First-principles data

| crystal | symmetry | system | method | remark | substitution energy [eV] |
|---|---|---|---|---|---|
| Ba3AlSb2O9 | P-3m1 | C_O defect (next to 2 Sb), 1 out of 18 | HSE06 | - | 6.65 |
| ZrTi2Nb2N5 | I4mm | As substituting for N (next to 5 Ti and 1 Zr), 1 in 25 | MACE-MPA-0 (machine-learned potential) | - | 3.12 |
| CuPN2 | I-42d | vanadium-on-P substitution, 1 out of 10 | PBEsol | - | -1.14 |
| Zr3AlC2 MAX phase | P63/mmc | Sn substituting for Al, 1 in 6 | PBEsol | - | -1.01 |
| Zn4S3Se | P63mc | P substituting for Se, 1 in 6 | r2SCAN | - | 2.00 |
| Sc2VNi9 | P4/mmm | Nb substituting for V, 1 in 4 | N12 | doubtful: it includes the strain energy of another functional's geometry | -0.36 |
| rock-salt ScS | Fm-3m | Mg substituting for Sc, 1 in 16 | LDA | doubtful: it includes the strain energy of another functional's geometry | 1.73 |
| InAl3B2As6 | P1 | Hg_B defect (site 1 of 2), 1 out of 4 | MS1 | doubtful: it includes the strain energy of another functional's geometry | -0.85 |
| In5N3P2 | Cm | Pb_In defect (site 3 of 5), 1 out of 15 | AM05 | doubtful: it includes the strain energy of another functional's geometry | 1.36 |
| Ti4SnSiN2 | P-6m2 | B substituting for N, 1 in 8 | MACE-MPA-0 (machine-learned potential) | - | 2.32 |
| ZrAuAl2 | P4/mmm | Pd_Au defect, 1 out of 8 | r2SCAN | - | -0.30 |
| MgCd3Hg2S6 | Cm | Ga_Hg defect (site 1 of 2), 1 out of 6 | MACE-MPA-0 (machine-learned potential) | - | -1.09 |
| Ti6CSb | R-3 | Ge_Sb defect, 1 out of 4 | HSE06 | - | 0.15 |
| RuCu2Al6 | P-3m1 | Li_Cu defect, 1 out of 8 | r2SCAN | - | 1.25 |
| Ca3Ag3As2Sb | P31m | Zn_Ag defect, 1 out of 18 | PBEsol | doubtful | 0.80 |
| Ge2SbS3 | P-1 | Se_Sb defect, 1 out of 6 | HSE06 | doubtful: it includes the strain energy of another functional's geometry | 0.71 |
| PbSnSSe | Cm | P substituting for S (site 1 of 2), 1 in 9 | MACE-MPA-0 (machine-learned potential) | - | 1.21 |
| MgGa2SnAs4 | I-42m | Cd_Ga defect, 1 out of 10 | PET-OMAD-S+D3(BJ) (machine-learned potential) | - | 0.81 |
| ZnO | P3m1 | Al_Zn defect (site 4 of 5), 1 out of 15 | PET-OMat-S (machine-learned potential) | - | -2.69 |
| AgTaCl6 | R-3 | Ni substituting for Ag, 1 in 4 | N12 | - | 0.70 |
| Pd9Au2Zn | P4/mmm | Pt_Pd defect (site 2 of 4), 1 out of 36 | r2SCAN | - | 0.11 |
| Mo3S4 | R-3 | Mn substituting for Mo, 1 in 12 | MACE-MPA-0 (machine-learned potential) | - | 0.12 |
| Fe5Al8 | I-43m | Pd substituting for Al (12-fold site), 1 in 16 | HSE06 | doubtful: it includes the strain energy of another functional's geometry | -1.51 |
| BaNi2Al9 | P6/mmm | Zn_Ni defect, 1 out of 4 | LAK | doubtful: it includes the strain energy of another functional's geometry | 2.93 |
| DyCu4In | F-43m | Sn_In defect, 1 out of 4 | PBEsol | doubtful: the cells may be in different spin or electronic states, so their differences needn't come from the stated change | -0.50 |
| WMoCu2Al8 | P312 | In_Al defect (next to 6 Al, 3 Cu and 3 W), 1 out of 24 | HSE06 | - | 0.97 |
| Cd2Hg2Se3Te | P1 | Bi_Hg defect (next to 2 Se and 2 Te), 1 out of 8 | HSE06 | - | 1.48 |
| rhombohedral LaAlO3 | R-3c | H_O defect, 1 out of 24 | HSE06 | doubtful: it includes the strain energy of another functional's geometry | 6.72 |
| h-YInO3 | - | Tl_In defect, 1 out of 6 | PBEsol | - | 2.31 |
| HfIn2 | P4/mmm | Ge_In defect, 1 out of 16 | rMS-RPBEl | doubtful: it includes the strain energy of another functional's geometry | -0.24 |
| Ge5Si4C | Imm2 | Al_Si defect (site 1 of 4), 1 out of 20 | r2SCAN+SOC | doubtful: it includes the strain energy of another functional's geometry | -0.35 |
| NiBiTe | P3m1 | In substituting for Bi, 1 in 9 | PET-MAD-S 1.6 (machine-learned potential) | - | 0.07 |